DFT results

Compound	Space group	System	Theory	Remark	Result
monoclinic Fe₇Pt₃Ni₂	No. 10	neutral missing nickel atom (VNi), simulation box of 24 atoms	GGA-PBEsol	-	electronic density of states near the Fermi level (within about 0.4 eV) 1.039 states/eV per atom; degree of spin polarisation around E_F -36.09 %; net spin magnetic moment per cell 41.79 Bohr magnetons; highest spin moment of any atom 2.768 Bohr magnetons
trigonal Hf₅NbAl₂C₄	No. 156	neutral carbon self-interstitial (Cᵢ), 36-atom simulation cell, with respect to the elemental phases	rSCAN	doubtful: it includes the strain energy of another functional's geometry	formation energy 0.47 eV
TiRh3	Pm-3m	Cu substituting for Rh, 1 in 24	HSE06	-	electronic density of states near the Fermi level (within about 0.4 eV) 0.545 states/eV per atom
AlB2-type HfB2	P6/mmm	(10-11) surface, 10.6 Å film	r2SCAN+SOC	doubtful: it includes the strain energy of another functional's geometry	surface energy γ 3.07 J/m2
tetragonal BaPdGa₆	No. 123	substitutional indium impurity at the palladium site (InPd), 1 out of 4	HSE06	-	substitutional energy 1.85 eV
(010)-oriented orthorhombic yttrium sesquitelluride surface	No. 70	film thickness 12.1 Å	AM05	doubtful: it includes the strain energy of another functional's geometry	surface energy γ 0.39 J/m2
tetragonal YbScBi₄O₈I₂	No. 139	-	MACE-MPA-0 (machine-learned potential)	-	ΔH_f -1.89 eV/atom
monoclinic Be₂HgZnS₄	No. 8	-	HSE06	-	shortest interatomic distance d_min 2.054 Å
Ba4SrAu5	P4/mmm	(110) surface, 11.0 Å film	r2SCAN+rVV10	-	E_vac − E_F 2.47 eV
(10-10)-oriented rhombohedral Sc₄IrCu₂Al surface	No. 166	film thickness 6.6 Å	r²SCAN	-	electronic density of states near the Fermi level (within about 0.2 eV) 0.664 states/eV per atom
(110)-oriented tetragonal Ta₄Ru₃Al surface	No. 123	film thickness 10.6 Å	r2SCAN+D3(BJ)-ATM	-	electronic density of states near the Fermi level (within about 0.2 eV) 0.518 states/eV per atom
L12 Fe₃Pt	-	substitutional chromium impurity at the iron site (CrFe), 1 out of 24	GGA-PBEsol	doubtful	cell length a 3.667 Å; mean dopant–neighbour distance over the 12 closest atoms 2.570 Å; change in cell volume per atom -0.487 %